1. Li2TeCl6 (space group P-31c): DFT (LDA) energy per atom referenced to the P-31m-ordered phase with 67% unlike pairs -0.711 meV atom⁻¹
2. Pt2PdSe6 (space group P-31c): DFT (LDA) (remark: doubtful: it includes the strain energy of another functional's geometry) energy per atom referenced to the P-31m-ordered phase with 67% unlike pairs 4.141 meV atom⁻¹